Simulation summary

W at the (11-22)[1-100] symmetric tilt grain boundary in hcp Ru, substituting for Ru, 1.06 solute atoms per nm² | PBEsol + Landauer transport (remark: the same calculation in r2SCAN missed its lab check on pure metals' clean boundaries; may not be converged) | increase in resistance-area product over the clean boundary 0.038 fΩ m² | specific resistance 0.431 fΩ m² | average probability of electron reflection 41.9 % | Landauer conductance per unit area 0.9715 ×10¹⁵ S/m²